Computed values

Al5In2N4 (P3m1); r²SCAN; magnetic moment 0.00 μB/atom
Al2Zn3Ba3KSi18 (P23); r²SCAN; shear modulus 35 GPa; Young's modulus 91 GPa
PdTaCu2Te4 (P-42m); r²SCAN; formation energy -0.31 eV/atom
BaO3 (P-421m); r²SCAN; volume 14.6 Å³/atom
InAgTe2 (Pna21), H(i); r2SCAN+rVV10 (remark: in a cell of 16 atoms); volume that one added H atom takes up -1.1 Å³
BSe (P-62c); r2SCAN+rVV10; barrier to sliding 0.06 meV/Å²; barrier to sliding, at the harder gap if there are two 0.06 meV/Å²
X2-Sc2SiO5; a fit to the RPA's screening (on r2SCAN's bands); inverse range of the screening 1.42 Å⁻¹
W2AlLiN4 (Pnnm); DD-r2SCANH with spin-orbit coupling; excess of the least direct gap over the band gap by DD-r2SCANH 0.79 eV
AlTaC2 (P63/mmc); r²SCAN; formation energy -0.06 eV/atom
Au11AgCu10Pd2 (P4/mmm), (001) slab; RPBE; adsorption energy of O by RPBE 2.72 eV; adsorption energy of OOH by RPBE 4.32 eV; adsorption energy of O less that of OOH by RPBE -1.60 eV
TcNbTi10Pb12O36 (Fmm2); r²SCAN; formation energy -2.42 eV/atom
Ti5Si2N8 (P-3m1); r²SCAN; density 4.54 g/cm³; energy above competing phases 67 meV/atom; cohesive energy 6.38 eV/atom; states at Fermi level 0.28 per eV per atom
Cd2SnGeP4 (I-4); HSE06; calculated least direct gap 1.40 eV; calculated band gap with spin-orbit coupling 1.39 eV
ZnSrO2 (Pnma); a fit to the RPA's screening (on r2SCAN's bands); inverse range of the screening 1.41 Å⁻¹
Pt3Te2 (R32), (0001) surface; RPA, on RPBE's structures; adsorption energy of O in the RPA 1.05 eV
CoNi3La8O16 (C2/m); r2SCAN+U (remark: the magnetic order is undecided); magnetic moment 0.04 μB/atom